Computed values

When Ca(Sr)^{0} in IrLaCa2Sr [P4/mmm, No. 123] (30-atom simulation cell, with respect to the elemental phases) is calculated with PBEsol, the formation energy is 0.02 eV.